Calculated properties

crystal & space group & system & theory & remark & ¹³⁹La isotropic hyperfine coupling constant [MHz] & anisotropic ¹³⁹La hyperfine coupling constant b (A∥ = a + 2b) [MHz] \\
\hline
hexagonal La₂O₃ & P3̄m1 & lanthanum-site germanium (GeLa), charge 0, spin 1/2, about C3v symmetry, nucleus: La with 7 O at 2.36 to 2.76 Å, 3.91 Å from the atom with the most spin, mean of 6 alike & HSE06 & this charge is never the stable one; the isotropic part lacks core polarization & 8.21 & 1.22 \\